formula; case; theory; remark; result
reactant complex of the gas-phase ligand exchange Rh(acac)(cod) + BH3 → RhH(cod) + BH2OC(CH3)(CHC(CH3)(O)); "singlet; acac: acetylacetonate, cod: 1,5-cyclooctadiene"; ωB97X-D3(BJ); -; "d(Rh–O) for the bond broken by the reaction 2.11 Å; rhodium-oxygen bond order from Mayer analysis for the bond that the reaction breaks 0.61; d(B–H) for the bond broken by the reaction 1.23 Å; boron-hydrogen bond order from Mayer analysis for the bond that the reaction breaks 0.92; separation of the rhodium and hydrogen atoms between which the reaction forms a bond 2.36 Å; Mayer bond order of the Rh–H bond formed in the reaction 0.05"
AlMe2Cl adsorbed on dried amorphous SiO2, with strained, exposed Si and 1.4 free OH per nm²; coverage 0.69 per nm², reacted: split into AlCH3Cl (on O) and CH3 (on Si), 1 Al-C bond opened; r2SCAN+rVV10; "this method missed its lab check; one small patch, and a learned potential made the glass; counts from the monomer, though the vapour can be largely dimers; the surface is metastable, as it has a lower form; other products may be lower"; adsorption energy of the reacted state relative to the gas-phase molecule (negative if exothermic) -3.70 eV
Si; interstitial chromium next to a carbon substitutional (Cr_i–C_Si), charge 0, Cs symmetry, atom: the defect's C, with 3 Si and 1 Cr as neighbours; DFT-r2SCAN; further local modes may be missing; "ωE (stiffest axis, all other atoms clamped) 678 cm-1; Einstein wavenumber along the intermediate principal axis (all other atoms fixed) 580 cm-1; Einstein-oscillator wavenumber ν̃_E for one atom vibrating along its axis of smallest force constant in an otherwise rigid lattice 385 cm-1"
Ti diffusion along the symmetric tilt grain boundary of hcp Ru with boundary plane (10-11) and tilt axis [1-210]; -; DFT-PBEsol; the same calculation in r2SCAN missed its lab check; "relative energy of substitutional Ti, referenced to the most stable Ti state there 0.00 eV; energy of the Ti_Ru–v_Ru pair above the most favourable Ti configuration there 2.11 eV"
disordered RuO2 layer on Ru(0001), with 3.8 OH per nm² (a model of ruthenium's native oxide); "reaction [C2H3O2]* + HfCl4 → Cl* + [C2H3O2]HfCl3* at a full inhibitor layer of acetic acid (bound by AcOH + OH* → C2H3O2* + H2O; 3.8 per nm²), 10 Pa gas pressure, 1.57 nm² cell"; transition-state theory on optB88-vdW//r2SCAN+rVV10; "not checked against measurements; from a constrained structure, not a true saddle; its electronic state is in doubt; one patch of a glass that a learned potential made; with estimated vibrations"; log10 of the rate constant from the adsorbed state in s⁻¹ at 250 °C -6.5
gas-phase ion-pair formation e⁻ + TiCl(OEt) → TiCl⁻ + OEt⁺ (rearranged) + e⁻; -; CCSD(T)//ωB97X-D3(BJ); not checked against measurements; 0 K thermochemical threshold energy 10.15 eV
β-Ga2O3; nickel substituting for gallium (Ni_Ga), minimum-energy configuration at every charge state; DD-r2SCAN; "the supercell may bias an open shell's anisotropy; not checked against measurements"; "∂E^f/∂ε_biax, (001) plane, tensile ε > 0, q = -1, EF = VBM -57 meV/%; dE_f/dε (uniaxial stress ∥ [100], tensile ε > 0, q = -1, EF = E_VBM) -12 meV/%"
gaseous BaCp2; -; PBE0-D3(BJ); -; "min. d(Ba-C) (central atom–ligand) 2.908 Å; maximum centre–ligand Ba–C bond distance 2.955 Å; q(Ba) of the central atom, IAO 1.93 e; net atomic charge of the central barium atom by Bader partitioning 1.46 e"